Computed values

Ge2 O6 Ti1 (C2/c) by r2SCAN => strongest infrared line 672 cm-1, strongest infrared line's intensity 1770 km/mol, total infrared intensity 9156 km/mol, highest polar longitudinal frequency 995 cm-1
Hg1 Mg4 S5 (R3m) by r2SCAN => strongest infrared line 328 cm-1, strongest infrared line's intensity 1121 km/mol, total infrared intensity 3800 km/mol, highest polar longitudinal frequency 422 cm-1
Ba4 O8 Rh1 Sb1 (Cmmm) by r2SCAN => strongest infrared line 593 cm-1, strongest infrared line's intensity 1725 km/mol, total infrared intensity 11050 km/mol, highest polar longitudinal frequency 691 cm-1
Ni1 O8 P2 Ti1 (R3) by r²SCAN+U and HSE06 => strongest infrared line 901 cm-1, strongest infrared line's intensity 1945 km/mol, total infrared intensity 14602 km/mol, highest polar longitudinal frequency 1304 cm-1